[r²SCAN] TiSnPt₂S₈ [C2/m], +0.8% uniaxial strain along [001]: total energy per atom referenced to zero strain = 0.266 meV per atom, uniaxial tensile stress (negative in compression) = 0.598 GPa
[PET-OMAD-S (machine-learned potential)] ZnRhTe [F4̄3m], +2.4% biaxial strain in the (110) plane, other dimensions held: total energy per atom referenced to zero strain = 15.80 meV per atom, average of the two in-plane principal stresses (tension taken as positive) = 5.080 GPa
[rigid-ion Morse (force field)] Sr4Zr3O10 [I4/mmm], +1% uniaxial strain along [100]: total energy per atom referenced to zero strain = 1.492 meV per atom, uniaxial tensile stress (negative in compression) = 3.134 GPa
[CHGNet 0.3.0 (machine-learned potential)] ordered GaTe₀.₂₅Se₀.₂₅S₀.₅, 2D sheet, -1.5% uniaxial strain along a shortest lattice vector: total energy per atom referenced to zero strain = 0.670 meV per atom, uniaxial stress (tension positive) = -0.471 N/m
[GFN1-xTB (tight binding)] ordered InP₀.₂As₀.₈ [Imm2], +2.25% biaxial strain in the (100) plane: total energy per atom referenced to zero strain = 7.116 meV per atom, average of the two in-plane principal stresses (tension taken as positive) = 1.854 GPa
[MEAM (force field)] CoNi₅ [C2/m], -1% biaxial strain in the (001) plane: total energy per atom referenced to zero strain = 2.898 meV per atom, average of the two in-plane principal stresses (tension taken as positive) = -4.362 GPa
[PET-OMAD-S (machine-learned potential)] Rb₂SrSn₂S₄ [C2/m], +1% biaxial strain in the (001) plane: total energy per atom referenced to zero strain = 0.872 meV per atom, average of the two in-plane principal stresses (tension taken as positive) = 0.443 GPa
[PBEsol] Ga₃Al₃As₂Sb₄ [P3m1], -1.6% biaxial strain in the (10-10) plane: total energy per atom referenced to zero strain = 5.224 meV per atom, average of the two in-plane principal stresses (tension taken as positive) = -1.922 GPa
[PET-OMat-S (machine-learned potential)] ordered Mg₀.₂Cd₀.₄Hg₀.₄Te [Imm2], +4.5% biaxial strain in the (001) plane, other dimensions held: total energy per atom referenced to zero strain = 30.20 meV per atom, average of the two in-plane principal stresses (tension taken as positive) = 2.663 GPa
[PET-OMat-S (machine-learned potential)] Fe₂NiB [I4̄], -0.5% uniaxial strain along [001]: total energy per atom referenced to zero strain = 0.212 meV per atom, uniaxial tensile stress (negative in compression) = -1.437 GPa
[SevenNet-l3i5 (machine-learned potential)] KBa2O6I [R-3], +1.6% uniaxial strain along [11-20] (remark: doubtful: the cells may differ in a second way, such as a distortion that only some of them made, so their differences needn't come from the stated change): total energy per atom referenced to zero strain = -0.033 meV per atom, uniaxial tensile stress (negative in compression) = 0.677 GPa
[EAM (force field)] TiCoPtAl [F-43m], -2.4% uniaxial strain along [001]: total energy per atom referenced to zero strain = -1.914 meV per atom, uniaxial tensile stress (negative in compression) = 1.597 GPa
[Stillinger-Weber (force field)] ordered CdS₀.₈Se₀.₂ [R3m], +0.5% biaxial strain in the (0001) plane: total energy per atom referenced to zero strain = 0.552 meV per atom, average of the two in-plane principal stresses (tension taken as positive) = 0.675 GPa
[EAM (force field)] D03 triiron aluminide, +1% biaxial strain in the (111) plane: total energy per atom referenced to zero strain = 2.279 meV per atom, average of the two in-plane principal stresses (tension taken as positive) = 2.858 GPa
[r2SCAN+D3(BJ)-ATM] C₂H₆Hg [P2₁/c], +2.25% shear strain between [001] and [010]: total energy per atom referenced to zero strain = 0.138 meV per atom, shearing stress (τ) = 0.136 GPa
[r²SCAN] ordered RuGe₀.₅Si₀.₅ [P2₁], +1.2% biaxial strain in the (010) plane: total energy per atom referenced to zero strain = 3.131 meV per atom, average of the two in-plane principal stresses (tension taken as positive) = 3.150 GPa
[MACE-MPA-0 (machine-learned potential)] SrPbHf₂O₆ [Imm2], -1.5% biaxial strain in the (100) plane: total energy per atom referenced to zero strain = 6.553 meV per atom, average of the two in-plane principal stresses (tension taken as positive) = -5.075 GPa
[PET-OMat-S (machine-learned potential)] cesium silver bismuth bromide (Cs₂AgBiBr₆) [Fm3̄m], +1.2% biaxial strain in the (001) plane: total energy per atom referenced to zero strain = 0.817 meV per atom, average of the two in-plane principal stresses (tension taken as positive) = 0.296 GPa
[MACE-MPA-0 (machine-learned potential)] wurtzite cadmium telluride, +4.5% shear strain between [0001] and [11-20]: total energy per atom referenced to zero strain = 2.322 meV per atom, shearing stress (τ) = 0.452 GPa
[SevenNet-0 (machine-learned potential)] Rh2O3(II)-type ferric oxide, -0.75% biaxial strain in the (100) plane: total energy per atom referenced to zero strain = 0.823 meV per atom, average of the two in-plane principal stresses (tension taken as positive) = -1.659 GPa
[r²SCAN] Ta₃Nb₂VAs₃P₃ [C2], +4.5% uniaxial strain along [001]: total energy per atom referenced to zero strain = 29.94 meV per atom, uniaxial tensile stress (negative in compression) = 12.61 GPa
[GFN1-xTB (tight binding)] NbW₈ [I4/mmm], +3% biaxial strain in the (001) plane: total energy per atom referenced to zero strain = 38.12 meV per atom, average of the two in-plane principal stresses (tension taken as positive) = 11.62 GPa
[PBEsol] Pd₆Cu₂B [Fm3̄m], +2% biaxial strain in the (001) plane (remark: doubtful): total energy per atom referenced to zero strain = 4.152 meV per atom
[PBEsol] ordered Cd₀.₂₅Hg₀.₇₅Te [I4̄2m], +2% biaxial strain in the (100) plane, other dimensions held: total energy per atom referenced to zero strain = 7.203 meV per atom, average of the two in-plane principal stresses (tension taken as positive) = 1.607 GPa